{"compound": "alpha-Al2O3", "space_group": "R-3c", "system": "F on O's site next to Zr on Al's site, charge -2", "method": "DFT-r2SCAN", "2-atom average of the O net atomic charge (Bader) at 2.7 Å from the defect center [e]": -1.67, "Bader charge on a single Al atom at 2.7 Å from the defect centre [e]": 2.52, "mean net Bader charge of 2 oxygen atoms located 3.1 Å from the center of the defect (algebraically lower of 2 site types there) [e]": -1.69, "Bader charge of one O atom 3.1 Å from the defect center (higher value of the 2 types at that distance) [e]": -1.60, "Bader charge on a single O atom at 3.2 Å from the defect centre [e]": -1.70, "Bader charge on a single O atom at 3.4 Å from the defect centre [e]": -1.64}
{"compound": "bare hexagonal La2O3(0001) surface", "system": "O atom (bonded to Ru) of intact adsorbed RuO4, coverage 0.83 per nm²", "method": "r²SCAN on r²SCAN+rVV10 geometries", "remark": "a little less sure, as it converged slowly", "Bader charge on O in the core-hole state, including the charge of the hole [e]": -0.41, "adsorbate Bader electron gain in the core-hole state (overstates charge transfer)": 0.66}